Within an optimally tuned hybrid (PBE-based), Cd2ZrO4 in P4322 is found to have a tuned share of exact exchange at short range of 22.9 % and a spread of the Wannier function that it's tuned on of 1.74 Å².
Within an optimally tuned hybrid (PBE-based), half-Heusler TiPtGe is found to have a tuned share of exact exchange at short range of 14.3 % and a spread of the Wannier function that it's tuned on of 4.86 Å².